Simulation summary

At the LDA level, a bilayer of GaSe-type Ga2SSe (Se-Ga-Ga-S from the bottom) on H-MoTe2 in AbA CaaC stacking (stacking notation starts at the bottom, capitals mark anions, common in-plane lattice imposed on the layers) (remark: not checked against measurements) shows an energy relative to AbA BccB stacking of 11.39 meV per unit cell, a van der Waals gap (distance between facing atomic planes) of 3.274 angstrom, an electrostatic potential step Δφ across the slab (vacuum above minus below) of -126.5 mV, a rigid-layer shear mode frequency of 14.3 cm⁻¹ and a layer-breathing mode (LBM) frequency for rigid layers of 25.1 cm⁻¹.